DFT results

formula, space group, case, functional, remark, result
bare β-phase Si3N4 (0001) surface, -, "reaction Hf(NEtMe)4 → Hf(NEtMe)3* + NEtMe* (dissociative adsorption), 1.50 nm² slab cell", ωB97M-V//r2SCAN+rVV10, not checked against measurements, "adsorption energy before reaction (negative if bound) -6.40 eV; reaction energy (from the separated reactants to the product, at the best site found) -6.76 eV"
glassy In2O3, -, "In atom (bonded to 5 O at 2.10 to 2.18 Å), quenched structure 1, no defects", HSE06 on r2SCAN geometries, "such values missed their lab check, which had only other elements; a learned potential made the glass", quadrupole coupling C_Q of ¹¹⁵In 314 MHz
low-density amorphous InGaZnO4 (5.53 g/cm³), -, "O atom (bonded to 1 In and 3 Zn; 3.34 Å from the defect) at an O vacancy (charge +2; the missing O was bonded to 2 In and 1 Zn; nearest metals In at 2.2 Å, In at 2.4 Å, Zn at 2.6 Å, Zn at 3.7 Å and Zn at 3.7 Å)", r2SCAN, "such values missed their lab check; a learned potential made the glass; the sign means little, as η is near 1", quadrupole coupling C_Q of ¹⁷O -2.79 MHz; field-gradient asymmetry η 0.90
the gas-phase reaction Si(OiPr)4 + H2O → Si(OH)(OiPr)3 + iPrOH, -, -, ωB97M(2)//PBE0-D3(BJ), not checked against measurements, reaction enthalpy at 298 K 9.5 kJ/mol
gas-phase dissociation GeHEt2 → GeEt2 + H, -, -, B2GP-PLYP-D3(BJ)//ωB97X-D3(BJ), not checked against measurements, bond dissociation energy at 0 K 2.28 eV
Al-doped polar orthorhombic HfO2 (Pca2₁) with Al on 6.25% of cation sites and charge-compensating vacancies on 1.56% of O sites, -, "(111) film, 0% biaxial strain, Hf30Al2O63 SQS cell, single domain, axis 1 = long axis, axis 3 ∥ P (fluorite reference)", r2SCAN+rVV10, not checked against measurements, elastic constant C44 76 GPa; elastic constant C55 62 GPa; elastic constant C66 108 GPa
the gas-phase dissociation As(O)H2 → AsH2 + O, -, -, ωB97M-V//ωB97X-D3(BJ), not checked against measurements, bond dissociation energy at 0 K 3.26 eV
oxygen vacancy in Pt(111)/a-ZrO2/Pt(111) stack, -, "within the amorphous ZrO2 layer, d = 7.7 Å from the electrode's outermost plane, interface 1, 4 Zr neighbours, 9.9×10¹³ cm^-2", HSE06, one site in one model; the defect moves or rebonds away from this site; includes another atom's leaving its site; run without spin, "charge state at the electrode's Fermi level 2 e; number of Bader electrons that the electrode gains from the defect 0.87; shortest distance across the vacancy, Zr-Zr 3.21 Å"
an isolated pair of neutral B and Pb atoms, -, "lowest electronic state found, relative to the separate atoms", scalar-relativistic Hartree-Fock, "not checked against measurements; lacks spin-orbit coupling, which matters here", interaction energy (0.8 Å apart) 144.9 eV; interaction energy (0.9 Å apart) 91.30 eV; interaction energy (1 Å apart) 59.22 eV; interaction energy (1.1 Å apart) 39.17 eV; interaction energy (1.2 Å apart) 26.17 eV; interaction energy (1.3 Å apart) 17.48 eV
"H2S adsorbed on fluorinated anatase TiO2(001), with 4.7 terminal F per nm²", -, "undissociated, 0.78 molecules/nm²", r2SCAN+rVV10, the real surface's reconstruction is left out, "shortest bond from adsorbate S to surface Ti 2.65 Å; shortest hydrogen bond (S-H···F, from the adsorbate's H to the acceptor) 1.98 Å; largest change in S-H bond length on adsorption 0.013 Å"
hydrogenated amorphous silicon (a-Si:H) containing 10% hydrogen (H12Si108 supercell), -, "reaction Si-H + HF → Si-F + H2 of one molecule with one Si-H bond, at one representative 1.5 Å bond, attacked Si with bond lengths Si–H 1.50 Å and Si–Si 2.35, 2.36 and 2.36 Å, leaving H bonded to 1 Si", r2SCAN on r2SCAN+rVV10 geometries, not checked against measurements; a learned potential made the glass; some cells of the glass have a lower form, energy of the molecule beside the bond before it reacts (relative to the free gas and the empty glass) -0.08 eV
WC, "P-6m2, #187", "random substitution of carbon by nitrogen, c = 2.9/100 per lattice site, or 6% relative to C sites only", r2SCAN on PBEsol geometries, -, density of states at the Fermi level 0.095 states/(eV atom)
amorphous In-Ga-Zn oxide (In:Ga:Zn = 1:2:1), -, "O atom (bonded to 1 In and 2 Ga at 1.84 to 2.08 Å), defect-free, quenched sample 3", LAK on r2SCAN geometries, such values missed their lab check; a learned potential made the glass, quadrupole coupling C_Q of ¹⁷O 6.27 MHz
HCl-modified wurtzite ZnO(10-10) (4.5 molecules/nm² adsorbed on the clean surface), -, lateral cell area of 1.34 nm², r2SCAN+rVV10, -, shift of the vacuum level from the unmodified surface (against the potential deep in the slab) 1.16 eV
"a 4-atom Mo cluster on TiN(111), with a full layer of NH in the places of the next N", -, "lowest form found, unreacted with the surface", RPBE, the same calculation in r2SCAN+rVV10 missed its lab check; rests on an intact structure that is metastable against reacting with the surface; an idealized termination, binding energy per atom against isolated adatoms (positive if bound) 0.88 eV; energy to detach one atom as an isolated adatom 1.79 eV; energy per atom relative to the bulk metal 2.31 eV; binding energy per atom against free atoms (positive if bound) 3.34 eV; energy to split into adsorbed clusters of 2 and 2 atoms 2.83 eV
"Si(100)-(2×1) slab fully F-capped at the dimers, one F per dimer atom", -, "etch step (*Si)GeF3 + HF(g) → *SiH + GeF4(g) (HF breaking the last Ge-Si back bond; once the site has reacted with 2 F2; Ge in place of the reacting Si atom), lateral cell area of 1.18 nm²", transition-state theory on HSE06-D3(BJ)//r2SCAN+rVV10, r2SCAN+rVV10 missed its lab check on barriers, "log10 of the rate of crossing the barrier in s⁻¹ (from the gas at 1 Torr, per free site, 25 °C) -28.7; log10 of the rate of crossing the barrier in s⁻¹ (from the gas at 1 Torr, per free site, 250 °C) -15.2; log10 of the rate of crossing the barrier in s⁻¹ (from the gas at 1 Torr, per free site, 600 °C) -7.9; log10 of the rate constant of crossing the barrier in s⁻¹ (from the adsorbed state, 25 °C) -22.8; log10 of the rate constant of crossing the barrier in s⁻¹ (from the adsorbed state, 250 °C) -7.6"
"amorphous multicomponent oxide with In, Ga and Zn cations in a mole ratio of 10:1:1", -, "H atom (of a hydroxyl; nearest O at 0.972 and 2.59 Å; its O has Zn at 2.06 Å (which has 4 O), In at 2.24 Å (6 O), In at 2.30 Å (6 O)) at interstitial H (charge -1; as a hydroxyl; nearest metals Zn at 2.5 Å, In at 2.6 Å, In at 2.7 Å, In at 3.4 Å and In at 3.6 Å)", LAK on r2SCAN geometries, "such values missed their lab check, which had only other elements; a learned potential made the glass; it may ionize in a larger cell; metals trap two of the electrons, and in HSE06 such forms are almost never as stable as charge +1; includes a lasting rearrangement of the glass", quadrupole coupling C_Q of ²H 0.286 MHz; field-gradient asymmetry η 0.02
Si–N bond cleavage by aqueous OH⁻ in the silicon nitride cluster model Si(NHSiH3)3-NH2, -, "explicit solvation by 3 further H2O, 1 mol dm⁻³ etchant, by an associative mechanism", ωB97M-V/C-PCM//B3LYP-D4, this method missed its lab check; the change with temperature is unreliable; ωB97M-V's Si-N barriers are far below those from measured etch rates, "log10 of the Eyring rate per bond in s⁻¹ (80 °C, 1 mol/L of etchant) 2.6"
"single Ir adatom at an Sb-substituted B-type step of Ir(111), with every second edge atom replaced by Sb", -, -, RPBE, "the adatom is metastable, as it's lower once it enters or rearranges the surface; the added element's arrangement is assumed", energy at the step's foot relative to the terrace -0.753 eV
"amorphous SiO2 with 4.1 OH per nm², carrying the product of O-H* + Ru(EtCp)(dmpd) → O-Ru(EtCp)* + Hdmpd", -, "reaction Ru(EtCp)* + H2 → RuH(EtCp)* + H* (with that H on an atom that held the fragment), 1.45 nm² surface unit cell, gas-phase pressure of 10 Pa", transition-state theory on rev-vdW-DF2//r2SCAN+rVV10, "not checked against measurements; one patch of a glass that a learned potential made; the precursor's own reaction is doubtful; the product can fall back, so it assumes a further step that takes 1 s; the product is barely a minimum; the reference surface isn't in its lowest form; the reference surface relaxed to a lower form; the slab has a lower form", "log10 of the net rate per site in s⁻¹, ignoring competing reactions (150 °C) -17.6; log10 of the net rate per site in s⁻¹, ignoring competing reactions (250 °C) -16.3; log10 of the net rate per site in s⁻¹, ignoring competing reactions (350 °C) -15.4; log10 of the net rate per site in s⁻¹, ignoring competing reactions (450 °C) -14.7"
gas-phase electron-impact dissociative ionization HfH + e⁻ → Hf⁺ + H + 2e⁻, -, -, PBE0-D3(BJ)//ωB97X-D3(BJ), "not checked against measurements; includes a large, rough spin-orbit shift; an atom's spin-orbit lowering may be too small", thermochemical threshold energy at 0 K 9.23 eV
interstitial O in amorphous In-Zn oxide (In:Zn = 1:1), -, "at a site where it rests at charge 0 as a peroxide ion, with O bonded to Zn at 1.99 Å, Zn at 2.16 Å, In at 2.21 Å, and O bonded to Zn at 2.12 Å, Zn at 2.19 Å, In at 2.30 Å, Fermi level at the conduction band minimum, against ½O2", DD-PBE0, "a learned potential made the glass; not checked against measurements, and a related check on crystals missed; one site in one model", formation energy (charge 0) 0.92 eV; formation energy (charge -2) -0.76 eV
"vacancy-compensated Gd-doped Hf0.25Zr0.75O2 (monoclinic, P21/c) with 12.5% Gd on cation sites and 3.12% vacancies on O sites", -, "zero external stress, random alloy modelled by one Zr21Hf7Gd4O62 SQS", PBEsol, -, mean static permittivity (at fixed strain) 19.9; lowest principal static permittivity (at fixed strain) 17.1; middle principal static permittivity (at fixed strain) 20.4; highest principal static permittivity (at fixed strain) 22.2
"initially clean NiSi(010) (Pnma setting, b the shortest axis) after adsorption of 7.1 Br/nm²", -, "reaction HBr(g) → Br(surface) + 1/2 H2(g), lateral cell area of 1.13 nm²", r2SCAN+rVV10, "not checked against measurements; a rebuilt layer, which a real surface needn't reach; the starting surface has a lower form", mean reaction energy (from zero up to this coverage) -1.38 eV